Simulation summary

compound	symmetry	method	result
BiAgO<sub>2</sub>	R-3m, No. 166	HSE06 with spin-orbit coupling	CBM spin splitting (HSE06) 0.000 meV; E<sub>g</sub> (HSE06+SOC) 1.46 eV; VB-edge spin splitting Δ<sub>v</sub> from HSE06 0.000 meV; linear-in-k spin-splitting parameter of the valence band edge from HSE06 0.00 eV Å; HSE06 linear spin-splitting constant α<sub>CBM</sub> 0.00 eV Å; offset of the smallest direct gap above the band gap from the HSE06 hybrid functional with spin-orbit interaction 1.41 eV
LuBiB15C11N15H26Te3	P1	HSE06 with spin-orbit coupling	CBM spin splitting (HSE06) 163 meV; conduction-band split-off energy (HSE06) 1.798 eV
IrC<sub>3</sub>O<sub>3</sub>Cl	Pma2, No. 28	HSE06 with spin-orbit coupling	CBM spin splitting (HSE06) 185 meV; HSE06 linear spin-splitting constant α<sub>CBM</sub> 1.09 eV Å; Rashba contribution to the spin texture at the conduction band edge (HSE06) 51 %; single-axis share of the spin texture at the conduction band minimum in HSE06 100 %; HSE06 overall share of conduction-band-edge spins along a single axis 100 %; HSE06 VBM valley splitting 0.000 meV
Pd<sub>2</sub>Rb<sub>4</sub>PoSe<sub>2</sub>S	Pmm2, No. 25	HSE06 with spin-orbit coupling	CBM spin splitting (HSE06) 306 meV; E<sub>g</sub> (HSE06+SOC) 0.75 eV; VB-edge spin splitting Δ<sub>v</sub> from HSE06 429 meV; offset of the smallest direct gap above the band gap from the HSE06 hybrid functional with spin-orbit interaction 0.76 eV; HSE06 VBM valley splitting 429 meV